Simulation summary

| formula | space group | case | method | remark | result |
|---|---|---|---|---|---|
| I2Se2Zr | C2/m | two-dimensional structure, 1 layer | r2SCAN+SOC | doubtful: it includes the strain energy of another functional's geometry | formation energy -1.12 eV/atom |
| Pt2SSe3 | - | Al_Pt defect (next to 6 Se) in a sheet, 1 in 12 | MACE-MPA-0 (machine-learned potential) | - | substitution energy -0.85 eV |
| S5Ta | P2_1/m | - | rVV10 | - | formation energy -0.59 eV/atom |
| MgRh2Zn2 | - | (100) film, about 14 Å thick (on the ordered crystal's own axes) | HSE06 | - | work function 4.14 eV |
| A15 Cr3Rh | Pm-3n | - | AM05 | - | density of states within about 0.4 eV of the Fermi level 1.447 states/eV per atom |
| stannite-type CdCu2GeTe4 | - | Ni_Cu defect, 1 in 8 | r2SCAN | - | lattice constant a 6.153 Å; lattice constant c 12.05 Å; mean distance from the doped site to its 4 nearest neighbours 2.491 Å; change in volume per atom -0.515 % |
| Cr2Ru | Fd-3m | neutral Cr vacancy, 24-atom cell | PBEsol | - | density of states within about 0.4 eV of the Fermi level 0.951 states/eV per atom |
| Au2TiZn2(110) | Cmcm | 8.2 Å film | vdW-DF-cx | doubtful: it includes the strain energy of another functional's geometry | surface energy 2.08 J/m2 |
| chalcopyrite copper aluminum sulfide | - | Pb_Al defect, 1 in 8 | r2SCAN | - | substitution energy 3.26 eV |
| Au7Sb3 | C2/m | Bi substituting for Sb (10-fold site), 16.7% Bi | PBEsol | - | density of states within about 0.4 eV of the Fermi level 0.367 states/eV per atom |
| AlGaO5Si | Cmc2_1 | - | GW (G0W0@HSE06) | - | theoretical band gap 7.28 eV |
| Si2TaTi(11-20) | R-3m | 5.4 Å film | r2SCAN | - | mean distance to the nearest neighbour 2.493 Å; distance between the film's outermost nuclei 3.986 Å; shortest distance between two atoms 2.399 Å |
| tritin tetraoxide | P2_1/c | Ga_Sn defect (3-fold site), 1 in 12 | rev-vdW-DF2 | doubtful: differences from other cells or methods may come from unequal k-meshes, smearings or other settings | largest spin moment on one atom 0.288 μB |
| Ge3Y5 | P6_3/mcm | Zr_Y defect (8-fold site), 1 in 20 | optB88-vdW | doubtful: it includes the strain energy of another functional's geometry | substitution energy 0.50 eV |
| Sr2Ni4GeSi | P-3m1 | neutral Ni vacancy (next to 3 Ni and 3 Si), 32-atom cell, from the pure elements | MACE-MPA-0 (machine-learned potential) | - | formation energy 0.94 eV |
| HfPtSi2 | Pmn2_1 | Hf_Pt⁰ defect, 32-atom cell, from the pure elements | LAK | doubtful: it includes the strain energy of another functional's geometry | formation energy 1.36 eV |